trigonal barium scandium zirconium oxide Ba₃ScZr₂O₉ (P3̄m1), neutral O monovacancy (next to 2 Zr), cell size N_atoms = 30
functional: PBEsol
average outward displacement of the defect's nearest neighbors: 0.169 Å
maximum host-atom displacement: 0.361 Å

tetragonal InAgGeSe₄ (I4̄), neutral Ag monovacancy, cell size N_atoms = 35
functional: r2SCAN
average outward displacement of the defect's nearest neighbors: -0.157 Å
maximum host-atom displacement: 0.173 Å

monoclinic Ga₅In₂P₄As₃ (Cm), neutral Ga monovacancy (site 4 of 5), cell size N_atoms = 28
functional: r2SCAN
average outward displacement of the defect's nearest neighbors: -0.118 Å
maximum host-atom displacement: 0.228 Å

Ag4Zn2Al (Cmmm), neutral Zn-on-Al antisite, 28-atom cell
functional: PBEsol
average outward displacement of the defect's nearest neighbors: -0.002 Å
maximum host-atom displacement: 0.057 Å

tetragonal calcium rhodium nickel germanide Ca₂RhNiGe₂ (P4̄m2), neutral Ca monovacancy, cell size N_atoms = 24
functional: r2SCAN
average outward displacement of the defect's nearest neighbors: -0.003 Å
maximum host-atom displacement: 0.172 Å

rhombohedral La-Ir-Ga compound La₂Ir₃Ga (R3̄m), neutral La antisite on the Ga site, cell size N_atoms = 24
functional: r2SCAN
average outward displacement of the defect's nearest neighbors: 0.113 Å
maximum host-atom displacement: 0.119 Å

tetragonal Ga₅PSb₄ (I4̄), neutral Ga antisite on the P site, cell size N_atoms = 40
functional: r2SCAN
average outward displacement of the defect's nearest neighbors: 0.039 Å
maximum host-atom displacement: 0.067 Å

InNaGe₂O₆ pyroxene, neutral O monovacancy (3-fold site), cell size N_atoms = 40
functional: HSE06
average outward displacement of the defect's nearest neighbors: -0.298 Å
maximum host-atom displacement: 0.325 Å

tetragonal Fr-Rb-Au compound FrRb₂Au₃ (P4/mmm), neutral Au monovacancy (next to 6 Au, 4 Fr and 4 Rb), cell size N_atoms = 24
functional: r2SCAN
average outward displacement of the defect's nearest neighbors: 0.042 Å
maximum host-atom displacement: 0.157 Å

hexagonal Ca-Mg-Cu compound CaMg₆Cu₆ (P6/mmm), neutral Mg monovacancy (12-fold site), cell size N_atoms = 39
functional: r2SCAN
average outward displacement of the defect's nearest neighbors: -0.051 Å
maximum host-atom displacement: 0.749 Å

trigonal gadolinium aluminum silicide GdAl₂Si₂ (P3̄m1), neutral Al monovacancy, cell size N_atoms = 30
functional: PBEsol
average outward displacement of the defect's nearest neighbors: -0.002 Å
maximum host-atom displacement: 0.147 Å

tetragonal titanium tungsten molybdenum silicide TiWMo₂Si₈ (P4/mmm), neutral Si monovacancy (next to 1 Mo, 5 Si and 4 Ti), cell size N_atoms = 48
functional: r2SCAN
average outward displacement of the defect's nearest neighbors: -0.012 Å
maximum host-atom displacement: 0.051 Å